## TiNb<sub>4</sub>N<sub>5</sub> (C2/m)
PBEsol results
DOS within ~0.2 eV of E<sub>F</sub>: 0.414 states/eV per atom

## TiMnIrPt (Pmmm)
LDA results
DOS within ~0.2 eV of E<sub>F</sub>: 0.806 states/eV per atom
⟨v<sub>F</sub>⟩: 4.050 10⁵ m/s
degree of spin polarisation around E<sub>F</sub>: -35.81 %
largest atomic spin magnetic moment: 2.028 μ_B
M<sub>orb</sub> for the most magnetic atomic species: 0.082 μ_B